DFT results

crystal	symmetry	case	method	remark	result
CaLa2HfO6	P21/c, monoclinic	substitutional sodium on the calcium site (Na_Ca), 1 in 4	DD-r2SCANH	-	total spin moment per cell 1 μ_B
Sc6PtSe2	P-62m, hexagonal	neutral interstitial selenium (Se_i), 27-atom cell, from the pure elements	GAM	doubtful: it includes the strain energy of another functional's geometry	formation enthalpy 1.97 eV
BeHg2Te3	P1, triclinic	-	DFT (r2SCAN)	-	cell parameter a 4.416 angstrom; cell parameter along the b axis 7.725 angstrom; c lattice constant 11.74 angstrom
HfNi4Al3	R-3m, rhombohedral	substitutional gallium on the aluminum site (Ga_Al) (8-fold site), 1 in 12	r2SCAN+rVV10+SOC	-	DOS within ~0.4 eV of E_F 0.498 states/eV per atom